At the r²SCAN level, the (101̄1) facet of BaNi₉P₅ [P6₃/mmc] (outermost layer P, subsurface Ni) shows an E_vac − EF of 4.41 eV.

According to r²SCAN, the (101̄0) facet of YbRhSn [P6̄2m] (outermost layer Yb, subsurface Rh) has an E_vac − EF of 3.30 eV.

According to r²SCAN, the (101̄0) facet of Co₂GaGe₂ [P3̄m1] (outermost layer Ga, subsurface CoGe) has an E_vac − EF of 4.17 eV.

According to r²SCAN, the (011) surface of CaLaIr2Ga [Imm2] (ending in half a plane of Ga over Ir and Ca) has an E_vac − EF of 3.64 eV.

According to r²SCAN, the (110) surface of GaTi8N4 [I4/m] (ending in Ti over N, Ti and Ti) has an E_vac − EF of 3.34 eV.

At the r²SCAN level, the (1 1 1) facet of Heusler Ru₂MnGa (outermost layer Ru, subsurface Mn) shows an E_vac − EF of 4.41 eV.

At the r2SCAN+rVV10 level, the (1 0 1̄) facet of Bi₄Sb₃Te [Pm] (outermost layer 2 Bi, subsurface SbTe) shows an E_vac − EF of 4.08 eV.

At the r²SCAN level, the (1 0 0) facet of CoPt [Pmma] (outermost layer CoPt, subsurface CoPt) shows an E_vac − EF of 5.13 eV.

At the r²SCAN level, the (001) surface of HoIr2Si2 [P4/nmm] (ending in Ho over Ir) shows an E_vac − EF of 2.54 eV.

At the r²SCAN level, the (0 0 1) facet of orthorhombic CuSe (outermost layer Se, subsurface Cu) shows an E_vac − EF of 5.76 eV.

According to r²SCAN, the (1 1 0) facet of alpha-ZrSb₂ (outermost layer half a layer of Sb, subsurface Sb) has an E_vac − EF of 4.55 eV.

According to r²SCAN, the (0001) facet of YAu₂Ga [P6₃/mmc] (outermost layer half a layer of Au, subsurface Y) has an E_vac − EF of 3.66 eV.